First-principles data

BLYP predicts that CoPt4Cu3 intermetallic (I4/mmm) has an electronic density of states near the Fermi level (within about 0.4 eV) of 0.971 states/eV per atom and a largest local magnetic moment (spin contribution) of 1.864 μ_B. r2SCAN+rVV10 predicts that Nb2Ir2GaBi intermetallic (I-42d) has a mean atomic volume of 19 Å^3/atom. DFT-HSE06 predicts that a nanosheet of ordered ZrS1.5Se0.5 has an ionisation energy of 6.7 eV. DFT-r2SCAN predicts that Hf4NiAs (hafnium nickel arsenide) (P4/mcc) has a crystal density of 12.67 g cm⁻³, a mean nearest-neighbor separation of 2.697 Å, a unit-cell edge length a of 6.435 Å, a cell parameter along the c axis of 5.366 Å and a ⟨d⟩ from the As site to its 10 NNs of 2.799 Å.